HSE06+D3(BJ) run on alpha-AuO2F6 finished: lowest optical phonon frequency at Γ (imaginary shown as negative) = 38.98 cm-1
PET-OMat-S (machine-learned potential) run on cubic LaCu5 (space group F-43m, No. 216) finished: lowest optical phonon frequency at Γ (imaginary shown as negative) = 77.43 cm-1
PET-MAD-S 1.6 (machine-learned potential) run on In3Ga3AlSb7 (space group R3m) finished: lowest optical phonon frequency at Γ (imaginary shown as negative) = 22.33 cm-1, orientation-averaged phonon thermal conductivity at room temperature = 11.18 W/(m·K), basal-plane (⊥ c) lattice thermal conductivity at room temperature = 12.16 W/(m·K), c-axis component of the lattice thermal conductivity tensor at room temperature = 9.211 W/(m·K), mean phonon thermal conductivity κph at room temperature, excluding phonon-isotope scattering = 11.28 W/(m·K)
HSE06 run on monoclinic Zn5S2SeTe2 (space group Cm, No. 8), +2% biaxial strain parallel to (001), zero out-of-plane strain finished: lowest optical phonon frequency at Γ (imaginary shown as negative) = 54.90 cm-1
HSE06 run on Pt3Ga (space group Pm-3m), on the lattice of Pt3Sn finished: lowest optical phonon frequency at Γ (imaginary shown as negative) = 69.85 cm-1
PBEsol run on tetragonal Sr3Sc2Ag2O5Se2 (space group I4/mmm, No. 139) finished: lowest optical phonon frequency at Γ (imaginary shown as negative) = -42.88 cm-1
HSE06 run on rhombohedral MgCdPd3Si (space group R3m, No. 160) finished: lowest optical phonon frequency at Γ (imaginary shown as negative) = -41.36 cm-1
WC run on tetragonal ruthenium disulfide (space group P4_2/mnm, No. 136) finished: lowest optical phonon frequency at Γ (imaginary shown as negative) = -70.71 cm-1
r2SCAN run on tetragonal Cs2SrMgI2Br4 (space group I4/mmm, No. 139) finished: lowest optical phonon frequency at Γ (imaginary shown as negative) = -26.32 cm-1, orientationally averaged electronic relative permittivity εr,∞ = 3.034, long-wavelength index of refraction (isotropic average) = 1.742, birefringence n∥ − n⊥ relative to the optic axis = 0.029
PET-OMat-S (machine-learned potential) run on MgIr3 (space group Imm2), at 6 GPa finished: lowest optical phonon frequency at Γ (imaginary shown as negative) = 126.7 cm-1
PET-OMat-S (machine-learned potential) run on Mg2Zn5S5Te2 (space group R3m) finished: lowest optical phonon frequency at Γ (imaginary shown as negative) = 29.16 cm-1
r2SCAN run on triclinic iron tetranitride (space group P-1, No. 2) finished: lowest optical phonon frequency at Γ (imaginary shown as negative) = 330.2 cm-1
Stillinger-Weber (force field) run on trigonal CdZn2Te3 (space group P3m1, No. 156), P = 1.5 GPa finished: lowest optical phonon frequency at Γ (imaginary shown as negative) = 46.35 cm-1
HSE12 run on Ba5In (space group P4/mmm), +2.4% biaxial strain in the (100) plane finished: lowest optical phonon frequency at Γ (imaginary shown as negative) = 19.40 cm-1
r2SCAN run on rhombohedral Lu6TeO12 (space group R-3, No. 148) finished: lowest optical phonon frequency at Γ (imaginary shown as negative) = 86.37 cm-1
PBEsol run on trigonal Sc2Te (space group P-3m1, No. 164) finished: lowest optical phonon frequency at Γ (imaginary shown as negative) = 158.7 cm-1
LDA run on NiAs-type cobalt monoantimonide (space group P6_3/mmc, No. 194) finished: lowest optical phonon frequency at Γ (imaginary shown as negative) = 159.5 cm-1
HSE06+D3(BJ) run on BiSI (space group C2/m) finished: lowest optical phonon frequency at Γ (imaginary shown as negative) = 41.34 cm-1
PET-OMat-S (machine-learned potential) run on orthorhombic HfNb2CN2 (space group Immm, No. 71) finished: lowest optical phonon frequency at Γ (imaginary shown as negative) = 93.12 cm-1
PBEsol run on monoclinic Ag2B2TeS2Se (space group C2, No. 5), (001) biaxial strain, ε = +1.2% finished: lowest optical phonon frequency at Γ (imaginary shown as negative) = 41.79 cm-1, orientationally averaged electronic relative permittivity εr,∞ = 9.941, long-wavelength index of refraction (isotropic average) = 3.153
r2SCAN run on monoclinic CdMgZnSSe2 (space group Cc, No. 9), +1.5% [010] uniaxial strain finished: lowest optical phonon frequency at Γ (imaginary shown as negative) = 48.25 cm-1, orientationally averaged electronic relative permittivity εr,∞ = 5.306, long-wavelength index of refraction (isotropic average) = 2.303
HSE06 run on cubic HfZrMoAu (space group F-43m, No. 216) finished: lowest optical phonon frequency at Γ (imaginary shown as negative) = 121.2 cm-1
PET-MAD-S 1.6 (machine-learned potential) run on monoclinic Cu5Sb (space group C2/m, No. 12) finished: lowest optical phonon frequency at Γ (imaginary shown as negative) = 73.72 cm-1
PBEsol run on Cu2Al2Se3Te (space group C2) finished: lowest optical phonon frequency at Γ (imaginary shown as negative) = 59.54 cm-1
SevenNet-0 (machine-learned potential) run on tetragonal CaTi2Cu3 (space group P4/mmm, No. 123) finished: lowest optical phonon frequency at Γ (imaginary shown as negative) = 67.13 cm-1
PBEsol run on monoclinic SrLi2GeS2Se2 (space group C2, No. 5) finished: lowest optical phonon frequency at Γ (imaginary shown as negative) = 81.16 cm-1
MACE-MPA-0+D3(BJ) (machine-learned potential) run on CaAl2S4 (space group I422) finished: lowest optical phonon frequency at Γ (imaginary shown as negative) = 79.56 cm-1
r2SCAN run on zinc-blende mercury selenide, +2% biaxial strain parallel to (110), zero out-of-plane strain finished: lowest optical phonon frequency at Γ (imaginary shown as negative) = 101.4 cm-1
PET-OMat-S (machine-learned potential) run on tetragonal SnSi11 (space group P-4m2, No. 115) finished: lowest optical phonon frequency at Γ (imaginary shown as negative) = 66.73 cm-1, orientation-averaged phonon thermal conductivity at room temperature = 41.49 W/(m·K), basal-plane (⊥ c) lattice thermal conductivity at room temperature = 52.06 W/(m·K), c-axis component of the lattice thermal conductivity tensor at room temperature = 20.34 W/(m·K), mean phonon thermal conductivity κph at room temperature, excluding phonon-isotope scattering = 44.64 W/(m·K)
PBEsol run on trigonal Au2TiF6 (space group P-31m, No. 162), using the Ag2TiF6 cell parameters finished: lowest optical phonon frequency at Γ (imaginary shown as negative) = -57.06 cm-1
PBEsol run on Zr3In3Al2 (space group P-62m) finished: lowest optical phonon frequency at Γ (imaginary shown as negative) = 77.28 cm-1
PBEsol run on orthorhombic Ca4MgTe5 (space group Immm, No. 71), (001) biaxial strain, ε = +1% finished: lowest optical phonon frequency at Γ (imaginary shown as negative) = 16.76 cm-1, orientationally averaged electronic relative permittivity εr,∞ = 7.202, long-wavelength index of refraction (isotropic average) = 2.684